Simulation summary

Within PET-OMAD-S (machine-learned potential), Al1 As2 In2 N1 [I-4m2, tetragonal] is found to have a softest optical mode frequency at q = 0 (negative if unstable) of 63.35 cm-1. Ag1 W3 [Pm-3m, cubic] was studied in HSE06 (remark: doubtful: it includes the strain energy of another functional's geometry), where its E_f equals 0.66 eV atom⁻¹. Within PET-OMat-S (machine-learned potential), alarsite (AlAsO4) ((0001) biaxial strain, ε = +0.75%) is found to have a strain energy Es of 0.312 meV atom⁻¹ and a direction-averaged in-plane stress σip (positive for tension) of 0.457 GPa. Sr2CdO2ClBr [I4mm] was studied in r2SCAN+D3(BJ), where its hole effective mass mh* harmonically averaged over directions equals 0.619 mₑ.